Relaxed structures from a DFT study of these cases:
- an O vacancy with added F near the interface of monoclinic HfO2(001) on amorphous SiO2
- an O vacancy near the interface of monoclinic HfO2(001) on amorphous SiO2

They can include metastable forms and reference structures, such as a clean host or a free molecule. Learned potentials proposed many of the starting structures, and made any amorphous part.

A periodic cell (FHf50O177Si39, charge -1), relaxed in r2SCAN:
267
Lattice="11.4649 0 0 0.1224 11.5557 0 0 0 26.6217" pbc="T T T"
O 10.487 1.85 0.113
O 0.517 4.096 0.06
O 2.88 8.658 0.095
O 7.927 8.841 0.102
O 3.44 11.337 0.087
O 1.173 6.749 0.204
O 6.163 4.173 0.308
O 2.778 2.311 0.518
O 9.616 5.322 0.496
O 0.584 9.323 0.516
O 7.449 0.259 0.632
Hf 5.676 11.413 0.677
O 5.454 7.019 0.758
Hf 3.542 6.787 0.938
Hf 9.988 9.025 0.967
Hf 0.778 2.246 1.224
Hf 7.768 4.5 1.248
Hf 9.124 0.792 1.406
Hf 4.728 3.203 1.381
Hf 0.123 5.598 1.574
Hf 2.405 10.111 1.552
O 3.609 4.909 1.749
Hf 6.819 8 1.674
O 1.187 0.325 1.777
O 8.31 2.694 1.813
O 5.847 9.737 1.885
O 10.622 7.363 1.995
O 5.473 1.46 2.365
O 10.132 10.698 2.406
O 0.911 3.786 2.546
O 7.746 6.177 2.465
O 3.288 8.364 2.57
O 10.815 1.758 2.746
O 8.611 8.682 2.72
O 6.296 4.032 2.829
O 1.669 6.283 2.816
O 3.857 10.98 2.778
O 3.546 2.867 3.234
O 10.318 5.123 3.22
O 8.145 0.57 3.292
O 1.25 9.75 3.277
O 5.892 7.593 3.501
Hf 0.215 0.015 3.659
Hf 7.144 2.305 3.69
Hf 2.619 4.632 3.695
Hf 9.492 6.983 3.709
Hf 4.837 9.362 3.748
Hf 3.977 1.067 4.031
Hf 1.776 7.942 4.129
Hf 8.671 10.312 4.1
Hf 10.862 3.365 4.157
Hf 6.32 5.7 4.175
O 1.94 0.801 4.409
O 8.858 3.05 4.505
O 4.323 5.405 4.472
O 6.656 10.046 4.453
O 11.227 7.571 4.556
O 5.87 1.324 5.037
O 1.316 3.646 5.104
O 8.226 5.938 5.117
O 10.554 10.561 5.05
O 3.653 8.257 5.16
O 11.154 1.48 5.344
O 4.376 10.735 5.349
O 6.604 3.789 5.391
O 2.065 6.088 5.411
O 8.951 8.397 5.371
O 3.602 2.05 5.913
O 1.368 8.976 5.925
O 8.286 11.302 5.934
O 10.503 4.391 5.962
O 5.961 6.594 6.059
Hf 1.597 1.745 6.293
Hf 10.854 8.628 6.345
Hf 6.283 10.969 6.301
Hf 8.484 4.061 6.353
Hf 3.93 6.364 6.379
Hf 9.912 0.422 6.72
Hf 5.326 2.755 6.725
Hf 3.113 9.661 6.748
Hf 0.782 5.069 6.793
Hf 7.707 7.353 6.792
O 2.145 11.454 7.042
O 8.975 2.242 7.129
O 4.368 4.537 7.135
O 6.715 9.127 7.093
O 11.317 6.859 7.225
O 10.891 10.28 7.648
O 6.219 1.053 7.659
O 1.666 3.356 7.72
O 8.586 5.658 7.769
O 4.013 7.961 7.768
O 4.787 10.528 7.936
O 0.109 1.296 7.96
O 7.026 3.632 8
O 2.452 5.926 8.034
O 9.357 8.202 8.028
O 8.839 0.091 8.527
O 2.021 9.312 8.512
O 4.296 2.441 8.557
O 11.172 4.714 8.629
O 6.685 7.045 8.689
Hf 7.921 1.881 8.914
Hf 5.678 8.816 8.949
Hf 1.104 11.126 8.893
Hf 3.332 4.219 8.98
Hf 10.239 6.522 9.072
Hf 4.71 0.603 9.3
Hf 0.176 2.899 9.39
Hf 7.119 5.214 9.445
Hf 9.395 9.836 9.367
Hf 2.509 7.563 9.46
O 2.714 0.27 9.681
O 7.401 9.556 9.717
O 5.109 4.906 9.847
O 9.649 2.449 9.864
O 0.539 7.118 9.903
O 11.277 10.14 10.206
O 6.602 0.847 10.254
O 2.049 3.176 10.324
O 8.987 5.38 10.398
O 4.447 7.74 10.391
O 7.345 3.298 10.547
O 5.143 10.237 10.515
O 0.476 1.004 10.568
O 2.844 5.606 10.62
O 9.7 7.932 10.717
O 4.334 1.598 11.1
O 2.126 8.846 11.108
O 8.984 10.956 11.143
O 11.269 3.861 11.267
O 6.733 6.116 11.515
Hf 2.329 1.224 11.571
Hf 9.229 3.624 11.605
Hf 4.725 5.921 11.626
Hf 7.066 10.472 11.609
Hf 0.127 8.25 11.707
Hf 6.144 2.196 11.814
Hf 3.869 9.471 11.914
Hf 10.77 11.537 11.851
Hf 1.581 4.588 12.045
Hf 8.42 7.037 12.396
O 7.518 8.763 12.359
O 3.02 11.139 12.359
O 5.028 3.86 12.458
O 1.479 6.859 12.533
O 11.009 9.826 12.707
O 9.655 1.661 12.791
O 7.231 0.668 12.873
O 2.582 2.903 12.904
O 4.013 7.713 13.003
O 7.626 3.068 13.067
O 9.368 4.944 13.09
O 5.45 10.531 13.084
O 0.712 0.653 13.173
O 3.301 5.394 13.242
O 10.503 7.073 13.155
Si 4.051 3.155 13.591
Si 2.717 6.879 13.578
O 4.795 1.62 13.66
Si 8.27 1.695 13.659
O 0.489 4.781 13.653
Si 10.605 5.593 13.941
Si 5.036 0.048 14.272
O 1.601 9.801 14.265
O 8.089 6.948 14.351
Si 0.845 11.272 14.491
O 2.25 7.363 15.039
O 10.786 11.031 15.046
O 4.111 3.729 15.05
O 3.934 11.041 15.119
O 8.244 1.629 15.274
O 6.191 0.187 15.372
O 10.423 5.413 15.531
Si 1.581 8.754 15.532
O 8.926 9.154 15.52
O 1.528 0.363 15.756
Si 8.204 7.696 15.772
O 11.485 8.633 15.911
Si 10.325 9.782 15.994
Si 6.932 1.319 16.246
O 6.044 2.655 16.442
O 6.743 7.858 16.388
Si 2.901 11.052 16.354
Si 4.681 3.554 16.56
O 2.432 9.523 16.678
O 9.061 6.953 16.958
O 4.941 5.003 17.147
Si 10.28 5.901 17.071
O 3.489 2.751 17.291
O 10.229 10.319 17.497
O 0.182 6.599 17.564
O 3.367 0.175 17.675
O 7.249 0.703 17.698
O 4.607 7.576 17.783
Si 6.062 8.246 17.809
O 6.286 9.861 17.86
O 2.675 6.133 18.102
O 10.019 4.711 18.179
Si 3.069 1.631 18.35
Si 4.314 5.924 18.401
O 1.497 1.695 18.696
Si 7.016 11.012 18.712
Si 1.263 6.385 18.758
Si 10.047 10.581 19.072
O 6.805 7.705 19.175
O 10.714 0.385 19.438
F 3.917 4.639 19.442
O 8.455 10.643 19.387
O 4.007 1.739 19.644
Si 10.71 4.411 19.65
O 0.655 5.197 19.696
O 1.314 7.72 19.666
Si 0.363 1.484 19.835
Si 6.055 6.408 19.863
O 10.742 9.395 19.929
O 5.941 11.363 19.868
O 11 2.855 19.96
O 7.263 5.361 20.251
Si 0.721 8.928 20.501
O 1.801 10.151 20.463
Si 4.822 0.793 20.657
O 9.747 4.888 20.866
O 1.148 1.028 21.207
O 5.385 6.764 21.357
O 3.66 0.034 21.543
O 5.849 1.695 21.509
Si 8.261 5.023 21.462
Si 2.18 11.274 21.578
O 5.178 4.146 22.021
O 7.737 3.608 22.141
O 0.541 8.509 22.066
Si 6.247 2.99 22.363
Si 5 5.69 22.482
O 8.252 6.226 22.591
O 1.71 10.649 23.032
O 3.524 5.821 23.09
Si 0.751 9.364 23.411
O 5.972 5.876 23.782
O 6.079 2.453 23.904
Si 7.376 6.624 23.904
O 10.781 9.829 23.98
O 7.109 8.187 24.227
O 10.113 0.718 24.34
O 11.214 3.006 24.424
O 1.735 4.641 24.389
Si 3.241 5.175 24.548
O 8.272 10.429 24.509
O 3.53 1.451 24.59
O 1.344 8.431 24.596
O 10.743 5.535 24.752
Si 9.8 10.781 24.811
Si 4.824 2.437 24.895
O 4.174 3.903 24.957
Si 0.338 4.371 25.065
Si 11.081 1.63 25.208
O 8.154 6.04 25.216
Si 7.263 9.414 25.281
O 1.12 1.094 25.673
O 3.449 6.232 25.701
Si 9.673 6.233 25.737
O 5.934 10.203 25.717
Si 2.757 1.112 25.974
O 10.13 7.74 25.997
Si 1.38 8.234 26.19
O 5.22 1.834 26.374
O 9.964 10.783 26.434

A periodic cell (FHf50O177Si39, net moment 1 μB), relaxed in r2SCAN:
267
Lattice="11.4649 0 0 0.1224 11.5557 0 0 0 26.6217" pbc="T T T"
O 0.584 4.085 0.044
O 10.514 1.852 0.092
O 2.907 8.653 0.085
O 7.968 8.859 0.132
O 3.476 11.321 0.086
O 1.213 6.732 0.207
O 6.129 4.163 0.287
O 2.794 2.292 0.503
O 0.606 9.307 0.503
O 7.471 0.275 0.595
O 9.69 5.268 0.582
Hf 5.701 11.412 0.662
O 5.498 7.014 0.75
Hf 3.584 6.785 0.925
Hf 10.018 9.02 0.98
Hf 0.796 2.239 1.22
Hf 7.745 4.51 1.217
Hf 9.137 0.803 1.393
Hf 4.72 3.191 1.37
Hf 2.425 10.102 1.55
Hf 0.164 5.586 1.591
O 3.613 4.909 1.739
Hf 6.844 8.005 1.689
O 1.208 0.32 1.774
O 8.312 2.707 1.789
O 5.866 9.745 1.883
O 10.659 7.362 2.006
O 5.479 1.452 2.343
O 10.143 10.702 2.395
O 0.93 3.774 2.544
O 7.767 6.172 2.459
O 3.307 8.357 2.56
O 10.826 1.756 2.737
O 8.637 8.677 2.728
O 6.305 4.036 2.811
O 1.689 6.279 2.838
O 3.861 10.972 2.786
O 3.556 2.863 3.227
O 8.15 0.572 3.27
O 10.367 5.134 3.258
O 1.26 9.743 3.268
O 5.907 7.593 3.499
Hf 0.228 0.011 3.652
Hf 7.155 2.31 3.674
Hf 2.635 4.629 3.702
Hf 9.517 6.978 3.715
Hf 4.848 9.362 3.748
Hf 3.986 1.064 4.026
Hf 1.788 7.942 4.13
Hf 8.682 10.317 4.094
Hf 10.874 3.362 4.158
Hf 6.335 5.697 4.171
O 1.949 0.798 4.41
O 8.866 3.05 4.5
O 4.337 5.404 4.472
O 6.668 10.045 4.452
O 11.243 7.574 4.569
O 5.878 1.329 5.024
O 10.562 10.562 5.044
O 1.326 3.647 5.105
O 8.238 5.938 5.118
O 3.662 8.26 5.157
O 11.164 1.478 5.342
O 6.611 3.793 5.383
O 2.078 6.088 5.423
O 8.963 8.398 5.376
O 4.387 10.736 5.35
O 3.608 2.053 5.907
O 1.377 8.985 5.923
O 8.293 11.314 5.923
O 10.511 4.38 5.973
O 5.971 6.597 6.055
Hf 1.604 1.746 6.29
Hf 8.491 4.064 6.348
Hf 10.863 8.631 6.345
Hf 6.293 10.972 6.296
Hf 3.941 6.365 6.38
Hf 9.917 0.427 6.712
Hf 5.33 2.759 6.716
Hf 3.119 9.665 6.745
Hf 0.786 5.071 6.792
Hf 7.714 7.356 6.788
O 2.152 11.459 7.048
O 8.98 2.245 7.133
O 4.371 4.538 7.137
O 6.723 9.133 7.096
O 11.324 6.863 7.234
O 10.892 10.288 7.646
O 6.221 1.058 7.655
O 1.665 3.359 7.722
O 8.588 5.659 7.775
O 4.014 7.966 7.765
O 4.791 10.531 7.936
O 0.11 1.3 7.961
O 7.026 3.635 7.997
O 2.455 5.928 8.045
O 9.361 8.204 8.034
O 8.833 0.092 8.52
O 2.019 9.312 8.512
O 4.291 2.44 8.55
O 11.17 4.717 8.637
O 6.68 7.045 8.685
Hf 7.92 1.883 8.908
Hf 5.675 8.817 8.942
Hf 1.101 11.126 8.887
Hf 3.326 4.216 8.979
Hf 10.24 6.524 9.071
Hf 4.708 0.606 9.291
Hf 0.171 2.901 9.386
Hf 7.112 5.216 9.437
Hf 9.388 9.843 9.357
Hf 2.5 7.565 9.454
O 2.713 0.265 9.686
O 7.398 9.55 9.723
O 5.102 4.904 9.848
O 9.645 2.447 9.877
O 0.534 7.12 9.917
O 11.267 10.142 10.207
O 6.596 0.85 10.253
O 2.038 3.179 10.326
O 8.975 5.395 10.419
O 4.434 7.741 10.389
O 7.341 3.302 10.544
O 5.14 10.237 10.515
O 0.472 1.005 10.565
O 2.831 5.605 10.636
O 9.696 7.933 10.724
O 4.326 1.61 11.096
O 2.113 8.854 11.111
O 8.97 10.97 11.137
O 11.261 3.869 11.278
O 6.719 6.123 11.502
Hf 2.324 1.225 11.558
Hf 9.221 3.631 11.607
Hf 4.713 5.927 11.617
Hf 7.062 10.468 11.604
Hf 0.116 8.263 11.71
Hf 6.136 2.204 11.801
Hf 10.753 11.549 11.836
Hf 3.854 9.479 11.903
Hf 1.56 4.595 12.049
Hf 8.415 7.028 12.356
O 7.532 8.764 12.364
O 3.017 11.15 12.372
O 5.017 3.864 12.47
O 1.463 6.876 12.555
O 10.995 9.844 12.71
O 9.636 1.663 12.809
O 7.207 0.674 12.885
O 2.556 2.905 12.9
O 4.008 7.725 13.002
O 7.606 3.08 13.067
O 9.369 4.932 13.111
O 5.453 10.524 13.084
O 0.68 0.654 13.176
O 10.478 7.082 13.179
O 3.297 5.399 13.257
Si 4.026 3.148 13.574
Si 2.718 6.887 13.574
O 4.77 1.619 13.658
Si 8.245 1.708 13.66
O 0.488 4.801 13.683
Si 10.594 5.6 13.96
Si 5.015 0.049 14.251
O 8.01 6.897 14.317
O 1.583 9.797 14.256
Si 0.804 11.258 14.475
O 4.048 3.683 15.061
O 2.288 7.371 15.056
O 3.911 11.008 15.082
O 10.759 10.986 15.064
O 8.192 1.662 15.285
O 6.128 0.219 15.399
Si 1.577 8.755 15.514
O 8.908 9.065 15.538
O 10.407 5.432 15.566
O 1.498 0.362 15.736
Si 8.114 7.639 15.725
O 11.486 8.581 15.892
Si 10.311 9.714 15.982
Si 6.893 1.341 16.255
O 6.627 7.881 16.302
Si 2.881 11.061 16.31
O 6 2.683 16.515
Si 4.625 3.554 16.554
O 2.41 9.537 16.676
O 8.841 6.827 16.956
O 4.827 5.066 17.087
Si 10.125 5.862 17.101
O 3.444 2.859 17.401
O 10.212 10.229 17.494
O 3.403 0.222 17.593
O 7.232 0.697 17.698
O 11.387 6.688 17.69
O 4.499 7.654 17.724
Si 6.009 8.264 17.731
O 2.435 6.038 17.878
O 6.236 9.853 17.881
Si 4.031 6.133 18.012
O 9.935 4.663 18.227
Si 3.044 1.619 18.34
O 1.472 1.616 18.674
Si 1.105 6.374 18.732
Si 7.007 11.012 18.71
O 6.676 7.565 19.023
Si 10.038 10.495 19.063
O 10.697 0.298 19.438
O 8.435 10.568 19.363
F 4.362 5.7 19.494
O 3.977 1.731 19.64
O 0.654 5.109 19.633
Si 10.694 4.331 19.661
O 1.362 7.657 19.664
Si 0.343 1.402 19.82
O 10.977 2.772 19.918
O 10.748 9.305 19.911
O 5.943 11.367 19.872
O 1.809 10.101 20.443
O 7.5 5.656 20.506
Si 0.736 8.875 20.5
Si 6.834 7.146 20.567
Si 4.809 0.794 20.656
O 9.87 4.802 20.979
O 1.14 0.971 21.187
O 3.659 0.007 21.523
O 5.818 1.737 21.476
O 5.464 6.953 21.465
Si 2.183 11.225 21.568
Si 8.428 4.997 21.655
O 5.256 4.242 21.888
O 7.767 3.572 22.123
O 0.557 8.457 22.059
Si 6.239 3.032 22.324
Si 5.073 5.746 22.474
O 8.459 6.087 22.887
O 1.728 10.595 23.014
O 3.588 5.854 23.058
Si 0.762 9.318 23.411
O 6.048 5.799 23.783
O 6.037 2.514 23.857
O 10.797 9.805 23.962
Si 7.431 6.537 24.082
O 10.143 0.702 24.327
O 1.704 4.784 24.335
O 7.166 8.109 24.31
O 11.321 2.971 24.403
Si 3.241 5.217 24.515
O 8.3 10.391 24.493
O 3.528 1.43 24.569
O 1.357 8.39 24.592
O 10.674 5.452 24.783
Si 9.825 10.764 24.803
Si 4.798 2.446 24.872
O 4.109 3.897 24.902
Si 0.363 4.365 25.06
Si 11.123 1.605 25.198
Si 7.303 9.396 25.307
O 8.104 5.965 25.46
O 1.142 1.033 25.671
O 3.505 6.254 25.673
O 5.964 10.181 25.71
Si 9.687 6.175 25.831
Si 2.776 1.084 25.968
O 10.132 7.692 26.02
Si 1.41 8.215 26.192
O 5.221 1.835 26.338
O 9.993 10.77 26.421

A periodic cell (FHf50O177Si39, net moment 1 μB), relaxed in r2SCAN:
267
Lattice="11.4649 0 0 0.1224 11.5557 0 0 0 26.6217" pbc="T T T"
O 0.583 4.095 0.043
O 10.526 1.855 0.098
O 2.917 8.662 0.082
O 7.971 8.847 0.106
O 3.487 11.335 0.087
O 1.235 6.734 0.217
O 6.166 4.178 0.298
O 2.811 2.311 0.503
O 9.668 5.293 0.527
O 0.616 9.311 0.516
O 7.484 0.272 0.603
O 5.508 7.026 0.729
Hf 5.714 11.415 0.66
Hf 3.597 6.79 0.906
Hf 10.022 9.023 0.974
Hf 0.81 2.244 1.22
Hf 7.776 4.505 1.238
Hf 9.152 0.801 1.398
Hf 4.742 3.203 1.377
Hf 0.159 5.59 1.582
Hf 2.436 10.108 1.55
O 3.629 4.922 1.739
Hf 6.85 8.01 1.678
O 1.219 0.326 1.774
O 8.33 2.701 1.803
O 5.872 9.748 1.879
O 10.655 7.36 1.999
O 5.489 1.457 2.349
O 10.153 10.701 2.398
O 0.932 3.781 2.542
O 7.77 6.179 2.46
O 3.31 8.355 2.557
O 10.837 1.757 2.739
O 8.64 8.683 2.721
O 6.315 4.034 2.821
O 1.675 6.276 2.842
O 3.869 10.975 2.788
O 3.562 2.869 3.223
O 10.347 5.126 3.233
O 8.159 0.57 3.275
O 1.27 9.749 3.271
O 5.907 7.594 3.488
Hf 0.235 0.014 3.656
Hf 7.162 2.307 3.682
Hf 2.638 4.636 3.699
Hf 9.516 6.981 3.711
Hf 4.854 9.364 3.747
Hf 3.99 1.07 4.026
Hf 1.791 7.944 4.126
Hf 8.687 10.318 4.097
Hf 10.878 3.365 4.157
Hf 6.338 5.703 4.171
O 1.954 0.805 4.411
O 8.871 3.047 4.508
O 4.339 5.408 4.472
O 6.672 10.046 4.454
O 11.243 7.577 4.565
O 5.882 1.332 5.029
O 10.567 10.567 5.047
O 1.328 3.654 5.102
O 8.241 5.943 5.117
O 3.665 8.266 5.154
O 11.169 1.484 5.347
O 6.617 3.798 5.388
O 2.081 6.094 5.422
O 8.965 8.405 5.374
O 4.391 10.741 5.352
O 3.612 2.06 5.907
O 1.379 8.987 5.923
O 8.297 11.321 5.924
O 10.514 4.394 5.964
O 5.974 6.608 6.052
Hf 1.609 1.753 6.293
Hf 10.866 8.638 6.346
Hf 6.296 10.979 6.297
Hf 8.495 4.069 6.35
Hf 3.943 6.374 6.378
Hf 9.92 0.433 6.717
Hf 5.333 2.767 6.719
Hf 3.12 9.672 6.743
Hf 0.788 5.079 6.79
Hf 7.716 7.365 6.789
O 2.152 11.466 7.05
O 8.988 2.255 7.142
O 4.373 4.546 7.136
O 6.728 9.142 7.099
O 11.324 6.869 7.233
O 10.895 10.294 7.649
O 6.223 1.065 7.659
O 1.667 3.367 7.721
O 8.59 5.667 7.774
O 4.015 7.975 7.761
O 4.793 10.54 7.939
O 0.112 1.306 7.971
O 7.03 3.641 7.999
O 2.455 5.937 8.041
O 9.362 8.213 8.037
O 8.833 0.098 8.524
O 2.021 9.322 8.512
O 4.293 2.45 8.552
O 11.169 4.723 8.635
O 6.681 7.055 8.683
Hf 7.922 1.89 8.914
Hf 5.678 8.827 8.944
Hf 1.102 11.133 8.895
Hf 3.326 4.226 8.976
Hf 10.241 6.533 9.072
Hf 4.709 0.615 9.293
Hf 0.168 2.909 9.39
Hf 7.117 5.225 9.435
Hf 9.388 9.851 9.366
Hf 2.5 7.574 9.45
O 2.712 0.282 9.687
O 7.397 9.559 9.734
O 5.105 4.916 9.84
O 9.645 2.451 9.889
O 0.533 7.129 9.916
O 11.266 10.156 10.213
O 6.594 0.862 10.26
O 2.035 3.191 10.326
O 8.979 5.401 10.419
O 4.434 7.755 10.38
O 7.34 3.314 10.547
O 5.138 10.25 10.52
O 0.475 1.018 10.587
O 2.833 5.616 10.627
O 9.696 7.942 10.728
O 4.323 1.62 11.098
O 2.112 8.859 11.111
O 8.968 10.985 11.146
O 11.257 3.88 11.279
O 6.723 6.142 11.492
Hf 2.329 1.241 11.565
Hf 9.218 3.644 11.615
Hf 4.718 5.939 11.604
Hf 7.06 10.486 11.614
Hf 0.113 8.272 11.713
Hf 6.132 2.22 11.806
Hf 10.63 0.009 11.854
Hf 3.851 9.492 11.903
Hf 1.555 4.607 12.041
Hf 8.405 7.043 12.37
O 7.537 8.787 12.381
O 2.992 11.154 12.367
O 5.02 3.889 12.461
O 1.461 6.874 12.545
O 10.989 9.848 12.709
O 9.626 1.677 12.828
O 7.199 0.693 12.898
O 2.556 2.924 12.905
O 4.012 7.723 12.981
O 7.599 3.1 13.07
O 9.373 4.943 13.123
O 5.437 10.556 13.091
O 0.648 0.637 13.231
O 3.3 5.396 13.242
O 10.468 7.098 13.197
Si 4.023 3.199 13.577
Si 2.724 6.884 13.556
O 4.77 1.664 13.656
Si 8.232 1.731 13.675
O 0.491 4.81 13.682
Si 10.601 5.612 13.968
Si 4.997 0.093 14.251
O 7.934 6.885 14.311
O 1.573 9.77 14.265
Si 0.762 11.213 14.51
O 2.316 7.354 15.039
O 4.063 3.732 15.068
O 10.717 10.898 15.087
O 3.865 11.09 15.06
O 8.161 1.698 15.3
O 6.096 0.258 15.413
Si 1.611 8.727 15.523
O 10.435 5.463 15.579
O 8.926 8.927 15.651
O 1.433 0.293 15.802
Si 8.039 7.55 15.757
O 11.535 8.543 15.944
Si 10.319 9.632 16.039
Si 6.864 1.376 16.276
O 6.557 7.842 16.341
Si 2.874 11.048 16.321
O 5.973 2.721 16.556
Si 4.576 3.563 16.582
O 2.487 9.496 16.659
O 8.667 6.614 16.951
Si 10.046 5.8 17.116
O 4.689 5.059 17.192
O 3.394 2.806 17.368
O 10.236 10.183 17.54
O 3.407 0.184 17.613
O 7.208 0.715 17.709
O 2.286 6.247 17.68
O 11.176 6.749 17.784
Si 6.033 8.26 17.805
O 4.526 7.623 17.934
O 6.245 9.857 17.863
Si 3.858 6.15 18.06
O 9.947 4.559 18.203
Si 3.053 1.584 18.354
O 1.49 1.566 18.711
Si 1.014 6.436 18.675
Si 7 11.014 18.709
O 6.835 7.691 19.109
Si 10.031 10.496 19.095
O 8.429 10.593 19.368
O 10.691 0.303 19.455
O 0.687 5.098 19.531
O 4.014 1.736 19.634
Si 10.737 4.308 19.638
F 3.73 5.619 19.562
O 1.306 7.671 19.659
Si 0.355 1.379 19.851
Si 6.334 6.354 19.899
O 5.927 11.338 19.869
O 11.024 2.765 19.953
O 10.722 9.331 19.988
O 7.598 5.441 20.286
Si 0.72 8.881 20.528
O 1.812 10.092 20.466
Si 4.827 0.786 20.66
O 9.938 4.811 20.965
O 1.137 0.953 21.226
O 5.53 6.732 21.289
O 3.666 0.018 21.529
O 5.876 1.692 21.48
Si 8.46 4.982 21.57
Si 2.195 11.215 21.589
O 5.275 4.157 21.909
O 7.81 3.577 22.138
O 0.572 8.444 22.084
Si 6.301 2.98 22.339
Si 5.088 5.68 22.439
O 8.409 6.168 22.699
O 3.609 5.826 23.028
O 1.755 10.582 23.038
Si 0.776 9.314 23.428
O 6.059 5.846 23.731
O 6.095 2.468 23.872
Si 7.452 6.595 23.959
O 10.812 9.812 23.972
O 7.174 8.159 24.239
O 10.162 0.71 24.329
O 1.754 4.727 24.34
O 11.307 2.99 24.406
Si 3.279 5.205 24.5
O 8.314 10.418 24.496
O 3.557 1.444 24.575
O 1.364 8.38 24.605
O 10.742 5.497 24.757
Si 9.84 10.776 24.807
Si 4.842 2.443 24.875
O 4.186 3.908 24.883
Si 0.389 4.373 25.054
Si 11.132 1.621 25.2
O 8.164 6.008 25.301
Si 7.311 9.408 25.283
O 1.16 1.063 25.67
O 3.518 6.255 25.652
O 5.975 10.192 25.702
Si 9.708 6.204 25.774
Si 2.795 1.103 25.969
O 10.164 7.714 26.009
Si 1.416 8.218 26.202
O 5.247 1.846 26.351
O 10.005 10.777 26.426
